r2SCAN predicts that CsLiAm2O4 [Cmcm] has a resistivity times mean free path along worst axis of 387 ×10⁻¹⁶ Ω m² and a spin polarisation of current of 100 %.
r2SCAN gives Mg4GaSn4 [I4/mmm] a resistivity times mean free path along worst axis of 12.3 ×10⁻¹⁶ Ω m².
r2SCAN gives RhPt4Cu5 [P-1] a resistivity times mean free path along worst axis of 24.2 ×10⁻¹⁶ Ω m².
r2SCAN gives Sc2Mo4Al3C3 i-MAX phase a resistivity times mean free path along worst axis of 29.8 ×10⁻¹⁶ Ω m².
r2SCAN gives Sc2Ir3PtSi4 [P-4m2] a resistivity times mean free path along worst axis of 49.5 ×10⁻¹⁶ Ω m².
r2SCAN gives BaCu5Al2 [Immm] a resistivity times mean free path along worst axis of 19.3 ×10⁻¹⁶ Ω m².
r2SCAN gives Y6Pt2Sn [Immm] a resistivity times mean free path along worst axis of 57.4 ×10⁻¹⁶ Ω m².
r2SCAN gives Y2Co2Cu [Immm] a resistivity times mean free path along worst axis of 39.2 ×10⁻¹⁶ Ω m².
r2SCAN predicts that MgAg2Ga8 [C2/m] has a resistivity times mean free path along worst axis of 19.7 ×10⁻¹⁶ Ω m².
r2SCAN+rVV10 gives Sr8ZnBi5 [I-4] a resistivity times mean free path along worst axis of 288 ×10⁻¹⁶ Ω m² and a spin polarisation of current of 100 %.
r2SCAN gives Ca4PtAg3 [Pm] a resistivity times mean free path along worst axis of 23.0 ×10⁻¹⁶ Ω m².
r2SCAN gives HfPd12Sn3 [P4/mmm] a resistivity times mean free path along worst axis of 46.7 ×10⁻¹⁶ Ω m².
r2SCAN predicts that SrY2Ag2 [P4/mbm] has a resistivity times mean free path along worst axis of 28.7 ×10⁻¹⁶ Ω m².
r2SCAN predicts that V6Mn7 [R-3m] has a resistivity times mean free path along worst axis of 24.0 ×10⁻¹⁶ Ω m² and a spin polarisation of current of 16 %.
r2SCAN predicts that Mn3Se4 [P-1] has a resistivity times mean free path along worst axis of 320 ×10⁻¹⁶ Ω m².
r2SCAN gives RuRhPt [Pmmn] a resistivity times mean free path along worst axis of 7.52 ×10⁻¹⁶ Ω m².